- HfNbS4 (space group C2/m): r²SCAN+rVV10 exfoliation energy 21.5 meV/Å^2, layer exfoliation energy (ΔE_exf) 76 meV per atom, monolayer DOS at EF 0.39 per eV per atom, work function W of the 2D sheet 5.49 eV, out-of-plane distance between a layer's outermost nuclei 2.99 angstrom
- Al(OH)3 (space group P2_1/c): r²SCAN+rVV10 exfoliation energy 47.7 meV/Å^2, layer exfoliation energy (ΔE_exf) 74 meV per atom, ionization potential (IP) of the isolated layer 6.38 eV, electron affinity of the monolayer 1.07 eV, out-of-plane distance between a layer's outermost nuclei 3.61 angstrom
- Sr2PtZn (space group R3m): r²SCAN+rVV10 exfoliation energy 41.6 meV/Å^2, layer exfoliation energy (ΔE_exf) 174 meV per atom, monolayer DOS at EF 0.60 per eV per atom, work function W of the 2D sheet 2.76 eV, out-of-plane distance between a layer's outermost nuclei 3.86 angstrom
- MgGe2Br6 (space group C2/m): r²SCAN+rVV10 exfoliation energy 12.0 meV/Å^2, layer exfoliation energy (ΔE_exf) 54 meV per atom, ionization potential (IP) of the isolated layer 6.55 eV, electron affinity of the monolayer 3.63 eV
- ErSCl (space group Pmmn): r²SCAN+rVV10 (remark: 4f levels left out) exfoliation energy 14.7 meV/Å^2, layer exfoliation energy (ΔE_exf) 51 meV per atom, ionization potential (IP) of the isolated layer 7.13 eV, electron affinity of the monolayer 3.67 eV, out-of-plane distance between a layer's outermost nuclei 5.77 angstrom
- Mg2Al2Se3S2 (space group P-3m1): r²SCAN+rVV10 exfoliation energy 14.9 meV/Å^2, layer exfoliation energy (ΔE_exf) 21 meV per atom, ionization potential (IP) of the isolated layer 5.07 eV, electron affinity of the monolayer 2.95 eV
- Mg(AsF6)2 (space group P-1): r²SCAN+rVV10 exfoliation energy 14.8 meV/Å^2, layer exfoliation energy (ΔE_exf) 22 meV per atom, ionization potential (IP) of the isolated layer 11.25 eV, electron affinity of the monolayer 4.93 eV
- Ca2I3Br (space group P-3m1): r²SCAN+rVV10 exfoliation energy 9.6 meV/Å^2, layer exfoliation energy (ΔE_exf) 54 meV per atom, ionization potential (IP) of the isolated layer 7.10 eV, electron affinity of the monolayer 2.67 eV
- TaTe2 (space group R-3m): r²SCAN+rVV10 exfoliation energy 23.5 meV/Å^2, layer exfoliation energy (ΔE_exf) 92 meV per atom, interlayer binding energy for an energetically more favourable stacking 24.2 meV/Å^2, monolayer DOS at EF 0.48 per eV per atom, work function W of the 2D sheet 4.50 eV
- NbAsO4 (space group P-1): r²SCAN+rVV10 exfoliation energy 15.0 meV/Å^2, layer exfoliation energy (ΔE_exf) 32 meV per atom, ionization potential (IP) of the isolated layer 6.72 eV, electron affinity of the monolayer 3.42 eV
- CaZnPI (space group R-3m): r²SCAN+rVV10 exfoliation energy 13.8 meV/Å^2, layer exfoliation energy (ΔE_exf) 25 meV per atom, interlayer binding energy for an energetically more favourable stacking 14.1 meV/Å^2, ionization potential (IP) of the isolated layer 5.82 eV
- Nd2(C3H2O6)3·6H2O (space group R32): r²SCAN+rVV10 (remark: 4f levels left out) exfoliation energy 43.3 meV/Å^2, layer exfoliation energy (ΔE_exf) 66 meV per atom, interlayer binding energy without relaxation of the isolated layer 84.3 meV/Å^2, ionization potential (IP) of the isolated layer 6.47 eV